First-principles data

r2SCAN meta-GGA gives an In atom (bonded to 4 O and 2 H; to 5 O without the defect; 1.81 Å from the defect) at an O vacancy holding two H (charge 0; as two H on metals; the missing O was bonded to 3 In and 1 Zn; nearest metals In at 1.8 Å, Zn at 2.0 Å, In at 2.2 Å, In at 2.6 Å and Ga at 3.5 Å) in amorphous form of InGaZnO$_{4}$ (remark: such values missed their lab check, which had only other elements; a learned potential made the glass; includes a lasting rearrangement of the glass) a ¹¹⁵In C_Q of 232 MHz and an asymmetry parameter of the nuclear quadrupole interaction of 0.82.